Within r2SCAN, Ni8GaGe2 in C2/m is found to have a Ge NQCC (absolute value) of 30.8 MHz and a highest zero-field quadrupole resonance frequency of the Ge nuclei of 4.88 MHz.
Within r2SCAN, HfMn2Pt5 in I4/mmm is found to have a cell volume per atom of 15.4 Å³ per atom.
Within r2SCAN, NiIrZnSn in F-43m is found to have a net magnetization of 0.034 T and a spin polarization P at the Fermi energy of -8 %.
Within r2SCAN, Au4InSnSb2 in I4/mmm is found to have a Sb 5p contribution to N(E_F) in states per eV per Sb atom of 0.59.
Within r²SCAN+rVV10, C12H9BrCl2N2O4 in P-1 is found to have a mean Bader charge on carbon atoms of 0.55 e, a mean Bader charge on hydrogen atoms of 0.13 e, a mean Bader charge on oxygen atoms of -1.19 e, a mean Bader charge on nitrogen atoms of -1.33 e, a mean Bader charge on bromine atoms of 0.01 e and a mean Bader charge on chlorine atoms of -0.19 e.
La2NiIrO6 in P-1 was studied in r²SCAN+U, where its enthalpy of formation equals -2.48 eV per atom.
Within r2SCAN, Ca2YNbO6 in Pc is found to have an yttrium electric field gradient (V_zz) of 9.98 ×10²¹ V/m², an Y-site field-gradient asymmetry parameter of 0.63, a niobium electric field gradient (V_zz) of -3.86 ×10²¹ V/m², a Nb-site field-gradient asymmetry parameter of 0.68, a Nb NQCC (absolute value) of 29.9 MHz and a highest zero-field quadrupole resonance frequency of the Nb nuclei of 4.79 MHz.
Ba5Zn in C2/m was studied in r2SCAN, where its stiffness coefficient c44 equals 7.0 GPa, its stiffness coefficient c55 equals 6.3 GPa, its stiffness coefficient c66 equals 5.7 GPa, its stiffness coefficient c15 equals 0.6 GPa, its stiffness coefficient c25 equals -2.0 GPa and its stiffness coefficient c35 equals 0.0 GPa.
Within r2SCAN, YNi2Ge in P63/mmc is found to have a theoretical E_g of 0.00 eV.
Within r2SCAN, SrHg2 in Imma (remark: metallic, and in good metals electrons carry most of the heat) is found to have a B/G of 2.32, a longitudinal wave speed c_L of 2.29 km/s, a transverse sound velocity of 1.20 km/s, an average sound velocity of 1.34 km/s, a T_Debye of 130 K and a minimum lattice thermal conductivity κ_min of 0.28 W/(m·K).
HfTi2V in P4/mmm was studied in r2SCAN, where its worst-axis resistivity scaling figure of merit ρ_0 × λ equals 15.6 ×10⁻¹⁶ Ω m².
Pt2CoGa in I4/mmm was studied in r2SCAN, where its worst-axis resistivity scaling figure of merit ρ_0 × λ equals 18.5 ×10⁻¹⁶ Ω m² and its spin polarisation of the current equals 66 %.
Within r²SCAN+rVV10, TlPmMgBr6 in P-31c is found to have an electron effective mass in the ab plane of 1.0 mₑ and an electron effective mass along the c axis of 2.2 mₑ.
Within r2SCAN, Ce3Rh4Si4 in Immm is found to have an average QTAIM atomic volume of Ce of 19.6 Å³, an average QTAIM atomic volume of Rh of 20.7 Å³ and an average QTAIM atomic volume of Si of 16.1 Å³.
Within r²SCAN shifted to the HSE06 gap, CsRbTeF6 in P3 is found to have a direct absorption edge (α = 1 μm⁻¹) of 6.23 eV, a theoretical onset–gap separation (E_onset − E_gap) of 0.01 eV, a direct absorption edge (α = 10 μm⁻¹) of 6.24 eV, a direct optical absorption coefficient α at λ = 589 nm of 0.00 per μm and a theoretical maximum power conversion efficiency of a 0.5 μm thick solar cell from direct absorption of 0.0 %.
Ba2Pd6GaSb in R-3m was studied in r2SCAN, where its spectral reflectance R(λ) at 450 nm equals 48 %, its spectral reflectance R(λ) at 550 nm equals 50 %, its spectral reflectance R(λ) at 633 nm equals 48 % and its spectral reflectance R(λ) at 650 nm equals 47 %.
PZT 60/40 in Cmm2 was studied in GW (G0W0 from r²SCAN), where its theoretical E_g equals 3.69 eV.
MgCuP in P63mc was studied in r²SCAN+SOC, where its hole-band spin splitting equals 0.00 meV and its spin-splitting energy ΔE (CB) equals 2 meV.
C17H14BrFO2S in P-1 was studied in r²SCAN+rVV10, where its hole mass m_h at 18 degrees from [110] equals 3.1 mₑ and its hole mass m_h at 11 degrees from [1−10] equals 3.6 mₑ.
Within r2SCAN, Sc2MgRh3 in P-3m1 is found to have an enthalpy of formation of -0.94 eV per atom.
Within r²SCAN+rVV10, Na3Sn4Cl12 in Im-3 is found to have an imaginary part of the dielectric constant due to interband transitions at 0.5 eV of 0.26, an imaginary part of the dielectric constant due to interband transitions at 0.75 eV of 0.16, an imaginary part of the dielectric constant due to interband transitions at 1 eV of 0.09, an imaginary part of the dielectric constant due to interband transitions at 1.25 eV of 0.06, an imaginary part of the dielectric constant due to interband transitions at 1.5 eV of 0.03 and an imaginary part of the dielectric constant due to interband transitions at 2 eV of 0.00.
Within r2SCAN, Zr3Zn5 in Cmmm is found to have an ε′(633 nm) of 3.3 and an imaginary part of the dielectric function at 633 nm of 21.
BaPtGe3 in I4mm was studied in r2SCAN, where its worst-axis resistivity scaling figure of merit ρ_0 × λ equals 21.9 ×10⁻¹⁶ Ω m².
Within r2SCAN, Pd3Pt3In2 in Pmmm is found to have a density of states at the Fermi level with spin-orbit coupling of 0.76 per eV per atom.